DFT results

cleavage of hydrogen from surface-bound CH<sub>2</sub>CHNCH<sub>2</sub>, with CH<sub>2</sub>CHNCH and H both staying adsorbed, on NiAl(100) terminated by aluminum; rev-vdW-DF2; C-H separation at the saddle point for the dissociating bond: 1.62 Å; absolute value of the transition-state imaginary frequency, frozen slab: 723 cm⁻¹; net Bader charge of the adsorbate at the transition state: -2.81 e; zero-point energy correction to the forward activation energy: -0.21 eV
bond-breaking step CH<sub>3</sub>CH<sub>2</sub>I* → CH<sub>3</sub>CHI* + H* on iodine-precovered molybdenum (110), 5.3 I nm⁻², lateral cell area: 1.12 nm²; rev-vdW-DF2 (remark: the barrier may be too high, as the path starts above the reactants' lowest state; the layer rearranges into a higher form than its reference, and a lower one may exist); C-H separation at the saddle point for the dissociating bond: 1.49 Å; absolute value of the transition-state imaginary frequency, frozen slab: 1097 cm⁻¹; net Bader charge of the adsorbate at the transition state: -0.36 e; zero-point energy correction to the forward activation energy: -0.19 eV
reaction Ru(cymene)(tmm)* → Ru(cyclo[C(C(CH3)2)CHCHC(CH3)CHCH])(tmm)* + H* on Ru(0001) precovered with 1.9 tmm per nm², 1.59 nm² cell, cymene: p-cymene, tmm: trimethylenemethane; rev-vdW-DF2 (remark: the barrier may be too high, as the path starts above the reactants' lowest state); C-H separation at the saddle point for the dissociating bond: 1.48 Å; absolute value of the transition-state imaginary frequency, frozen slab: 805 cm⁻¹; net Bader charge of the adsorbate at the transition state: -0.40 e; zero-point energy correction to the forward activation energy: -0.25 eV
reaction Ni(CH2CHCH2)(Cp)* → Ni(cyclo[CCHCHCHCH])(CH2CHCH2)* + H* on Si-terminated NiSi2(111) precovered with 2.6 N(CH3)2 per nm², lateral cell area: 1.15 nm²; rev-vdW-DF2; C-H separation at the saddle point for the dissociating bond: 1.53 Å; absolute value of the transition-state imaginary frequency, frozen slab: 1181 cm⁻¹; net Bader charge of the adsorbate at the transition state: -1.43 e; zero-point energy correction to the forward activation energy: -0.20 eV